crystal  system  functional  remark  result
amorphous In-Zn oxide (In:Zn = 5:1)  In atom (neighbours O at 2.10, 2.15, 2.20 and 2.20 Å; H at 1.82 Å; nearest metal Zn at 3.28 Å; 1.82 Å from the defect) at an O vacancy holding two H (charge 0; as two H on metals; the missing O was bonded to 3 In; nearest metals In at 1.8 Å, In at 2.3 Å, In at 2.4 Å, In at 3.1 Å and In at 3.3 Å)  HSE06 on r²SCAN geometries  such values missed their lab check, which had only other elements; a learned potential made the glass  quadrupole coupling C_Q of ¹¹⁵In 268 MHz; field-gradient asymmetry η 0.55
In₂O₃ (amorphous)  In atom (bonded to 5 O; to 6 O without the defect; 2.34 Å from the defect) at interstitial H (charge -1; as a hydroxyl; nearest metals In at 2.3 Å, In at 2.6 Å, In at 2.7 Å, In at 2.9 Å and In at 3.0 Å)  r²SCAN  such values missed their lab check, which had only other elements; a learned potential made the glass; metals trap two of the electrons, and in HSE06 such forms are almost never as stable as charge +1; includes a lasting rearrangement of the glass; the sign means little, as η is near 1  quadrupole coupling C_Q of ¹¹⁵In 157 MHz; field-gradient asymmetry η 0.90
amorphous In-Ga oxide (In:Ga = 3:1)  In atom (with a share of the trapped electrons; neighbours O at 2.10, 2.16, 2.17, 2.23 and 2.36 Å; nearest metal In at 3.21 Å; 2.29 Å from the defect) at an O vacancy (charge 0; the missing O was bonded to 4 In; nearest metals In at 1.7 Å, In at 2.3 Å, In at 2.6 Å, In at 2.7 Å and Ga at 2.9 Å)  HSE06 on r²SCAN geometries  such values missed their lab check, which had only other elements; a learned potential made the glass; it may ionize in a larger cell  quadrupole coupling C_Q of ¹¹⁵In -237 MHz; field-gradient asymmetry η 0.72
amorphous In-Ga oxide (In:Ga = 1:5)  In atom (bonded to 6 O; 2.83 Å from the defect) at interstitial H (charge -1; as H on metal; nearest metals Ga at 1.5 Å, Ga at 2.6 Å, Ga at 2.7 Å, In at 2.8 Å and Ga at 3.1 Å)  HSE06 on r²SCAN geometries  such values missed their lab check, which had only other elements; a learned potential made the glass; usually not the lowest form at this charge; includes a lasting rearrangement of the glass  quadrupole coupling C_Q of ¹¹⁵In -157 MHz
amorphous indium gallium zinc oxide with an atomic ratio of In:Ga:Zn = 3:1:1  In atom (bonded to 6 O; 3.61 Å from the defect) at an O vacancy (charge +2; the missing O was bonded to 4 In; nearest metals In at 2.2 Å, In at 2.6 Å, In at 2.7 Å, In at 3.1 Å and In at 3.6 Å)  r²SCAN  such values missed their lab check, which had only other elements; a learned potential made the glass  quadrupole coupling C_Q of ¹¹⁵In 149 MHz; field-gradient asymmetry η 0.67
amorphous In-Ga mixed oxide with a molar In-to-Ga ratio of 2:1  In atom (bonded to 5 O and 1 H; to 6 O without the defect; 2.19 Å from the defect) at an O vacancy holding two H (charge +2; as one H on metal and a hydroxyl; the missing O was bonded to 2 In and 2 Ga; nearest metals Ga at 1.9 Å, In at 2.2 Å, In at 2.3 Å, Ga at 3.3 Å and Ga at 3.5 Å)  LAK on r²SCAN geometries  such values missed their lab check, which had only other elements; a learned potential made the glass  quadrupole coupling C_Q of ¹¹⁵In 293 MHz
amorphous In-Zn oxide (In:Zn = 2:1)  In atom (with a share of the trapped electrons; neighbours O at 2.08, 2.09, 2.13 and 2.33 Å; nearest metal In at 2.89 Å; 1.95 Å from the defect) at an O vacancy with one H 3.3 Å away (charge -1; as H on metal; the missing O was bonded to 3 In and 1 Zn; the metals nearest to the vacant site are In at 1.8 Å, In at 1.9 Å, In at 2.0 Å, In at 3.4 Å and In at 3.5 Å)  LAK on r²SCAN geometries  such values missed their lab check, which had only other elements; a learned potential made the glass; metals trap two of the electrons, and in HSE06 such forms are almost never as stable as charge +1  quadrupole coupling C_Q of ¹¹⁵In 104 MHz; field-gradient asymmetry η 0.77
amorphous In-Zn mixed oxide with a molar In-to-Zn ratio of 1:5  In atom (bonded to 5 O; 3.31 Å from the defect) at an O vacancy (charge +2; the missing O was bonded to 1 In and 3 Zn; nearest metals Zn at 2.0 Å, Zn at 2.2 Å, Zn at 2.5 Å, In at 2.6 Å and In at 3.3 Å)  HSE06 on r²SCAN geometries  such values missed their lab check, which had only other elements; a learned potential made the glass  quadrupole coupling C_Q of ¹¹⁵In -161 MHz
amorphous indium gallium zinc oxide with an atomic ratio of In:Ga:Zn = 10:1:1  In atom (bonded to 5 O at 2.07 to 2.18 Å), defect-free, quenched sample 6  r²SCAN with semicore states  such values missed their lab check, which had only other elements; a learned potential made the glass  quadrupole coupling C_Q of ¹¹⁵In -138 MHz
amorphous indium gallium zinc oxide with an atomic ratio of In:Ga:Zn = 3:2:1  In atom (bonded to 5 O; 2.69 Å from the defect) at interstitial H (charge -1; as a hydroxyl; nearest metals In at 2.6 Å, Zn at 2.6 Å, In at 2.7 Å, Ga at 2.8 Å and Ga at 3.0 Å)  r²SCAN  such values missed their lab check, which had only other elements; a learned potential made the glass; it may ionize in a larger cell; metals trap two of the electrons, and in HSE06 such forms are almost never as stable as charge +1  quadrupole coupling C_Q of ¹¹⁵In 138 MHz; field-gradient asymmetry η 0.57
amorphous In-Zn oxide (In:Zn = 1:2)  In atom (bonded to 6 O; 2.61 Å from the defect) at interstitial H (charge +1; as a hydroxyl; nearest metals Zn at 2.3 Å, In at 2.5 Å, In at 2.6 Å, In at 2.8 Å and In at 2.9 Å)  r²SCAN  such values missed their lab check, which had only other elements; a learned potential made the glass  quadrupole coupling C_Q of ¹¹⁵In 76 MHz; field-gradient asymmetry η 0.67
amorphous indium gallium zinc oxide with an atomic ratio of In:Ga:Zn = 4:1:1  In atom (bonded to 6 O at 2.06 to 2.39 Å), defect-free, quenched sample 7  LAK on r²SCAN geometries  such values missed their lab check, which had only other elements; a learned potential made the glass; the sign means little, as η is near 1  quadrupole coupling C_Q of ¹¹⁵In 137 MHz
amorphous indium gallium zinc oxide with an atomic ratio of In:Ga:Zn = 2:3:1  In atom (bonded to 6 O; to 4 O without the defect; 2.61 Å from the defect) at interstitial H (charge +1; as a hydroxyl; nearest metals Ga at 2.5 Å, In at 2.6 Å, Zn at 2.7 Å, In at 2.8 Å and Ga at 2.8 Å)  r²SCAN  such values missed their lab check, which had only other elements; a learned potential made the glass  quadrupole coupling C_Q of ¹¹⁵In -264 MHz; field-gradient asymmetry η 0.48
amorphous indium gallium zinc oxide with an atomic ratio of In:Ga:Zn = 5:1:6  In atom (bonded to 5 O; 3.96 Å from the defect) at interstitial H (charge +1; as a hydroxyl; nearest metals Zn at 2.5 Å, Zn at 2.5 Å, Zn at 2.5 Å, Zn at 2.6 Å and Zn at 2.8 Å)  LAK on r²SCAN geometries  such values missed their lab check, which had only other elements; a learned potential made the glass; includes a lasting rearrangement of the glass; the sign means little, as η is near 1  quadrupole coupling C_Q of ¹¹⁵In -166 MHz
amorphous In-Zn mixed oxide with a molar In-to-Zn ratio of 1:1  In atom (bonded to 5 O at 2.06 to 2.31 Å), defect-free, quenched sample 5  LAK on r²SCAN geometries  such values missed their lab check, which had only other elements; a learned potential made the glass; the sign means little, as η is near 1  quadrupole coupling C_Q of ¹¹⁵In 141 MHz
amorphous In-Ga mixed oxide with a molar In-to-Ga ratio of 1:1  In atom (bonded to 5 O; 3.39 Å from the defect) at an O vacancy with one H 3.0 Å away (charge +1; as H on metal; the missing O was bonded to 2 In and 2 Ga; the metals nearest to the vacant site are In at 2.2 Å, Ga at 2.4 Å, Ga at 2.4 Å, In at 2.8 Å and Ga at 3.4 Å)  r²SCAN  such values missed their lab check, which had only other elements; a learned potential made the glass  quadrupole coupling C_Q of ¹¹⁵In -171 MHz; field-gradient asymmetry η 0.46
amorphous indium gallium zinc oxide with an atomic ratio of In:Ga:Zn = 1:4:1  In atom (bonded to 6 O; 3.94 Å from the defect) at an O vacancy holding one H (charge +1; as H on metal; the missing O was bonded to 2 Ga; nearest metals Ga at 1.8 Å, Ga at 2.4 Å, Zn at 2.7 Å, Ga at 2.9 Å and Zn at 3.0 Å)  r²SCAN  such values missed their lab check, which had only other elements; a learned potential made the glass  quadrupole coupling C_Q of ¹¹⁵In 258 MHz; field-gradient asymmetry η 0.82
amorphous In-Ga mixed oxide with a molar In-to-Ga ratio of 1:2  In atom (bonded to 6 O and 1 H; to 6 O without the defect; 1.97 Å from the defect) at interstitial H (charge -1; as H on metal; nearest metals In at 1.8 Å, In at 2.0 Å, Ga at 2.7 Å, Ga at 2.9 Å and Ga at 3.0 Å)  LAK on r²SCAN geometries  such values missed their lab check, which had only other elements; a learned potential made the glass; usually not the lowest form at this charge  quadrupole coupling C_Q of ¹¹⁵In 140 MHz
amorphous In-Ga-Zn oxide (In:Ga:Zn = 3:1:2)  In atom (bonded to 6 O; 3.84 Å from the defect) at an O vacancy with one H 2.8 Å away (charge -1; as H on metal; the missing O was bonded to 2 In, 1 Ga and 1 Zn; the metals nearest to the vacant site are In at 1.5 Å, In at 2.1 Å, Zn at 2.2 Å, Ga at 2.2 Å and Ga at 3.4 Å)  LAK on r²SCAN geometries  such values missed their lab check, which had only other elements; a learned potential made the glass; metals trap two of the electrons, and in HSE06 such forms are almost never as stable as charge +1  quadrupole coupling C_Q of ¹¹⁵In 198 MHz
amorphous indium gallium zinc oxide with an atomic ratio of In:Ga:Zn = 2:1:3  In atom (bonded to 6 O; 3.70 Å from the defect) at an O vacancy (charge +2; the missing O was bonded to 2 Ga and 2 Zn; nearest metals Ga at 2.1 Å, Zn at 2.2 Å, Zn at 2.4 Å, Ga at 2.4 Å and Zn at 3.2 Å)  HSE06 on r²SCAN geometries  such values missed their lab check, which had only other elements; a learned potential made the glass  quadrupole coupling C_Q of ¹¹⁵In 72 MHz